Computed values

Within DFT-PBE, the indium arsenide InAs (+3% biaxial strain in (110), no Poisson relaxation) is found to have a strain energy of 16.80 meV per atom and an average in-plane normal stress (+ tensile, − compressive) of 3.091 GPa.